Computed values

hydroxylated α-Al₂O₃(0001) slab carrying 15.3 bridging OH groups per square nanometer of surface, N atom (in a molecule with no bond to the surface; bonded to 3 C; one of 2 alike) of intact adsorbed 1,3-dimethylimidazol-2-ylidene, adsorbed at an areal density of 0.73/nm²
functional: r2SCAN ΔSCF on r2SCAN+rVV10 geometries
remark: not checked against measurements
core-level shift ΔE_B of N 1s referenced to N bonded to 3 C in isolated IMe molecules: -0.26 eV
initial-state part of the N 1s shift (relative to N bonded to 3 C in gaseous IMe): 0.53 eV
final-state (screening) part of the N 1s shift (relative to N bonded to 3 C in gaseous IMe): -0.79 eV

the reaction Ru(CH2CHCH2)2(cod)* → Ru(CH2CHCH2)(CH2CCH2)(cod)* + H* on Ru(0001) precovered with 7.5 CO per nm², 1.59 nm² cell, cod: 1,5-cyclooctadiene
functional: r2SCAN+rVV10//rev-vdW-DF2
remark: the same calculation in rev-vdW-DF2 missed its lab check on clean surfaces' barriers; the clean surface's value is doubtful; it binds differently on the clean surface
TS energy shift, covered minus clean surface, gas-referenced: 0.05 eV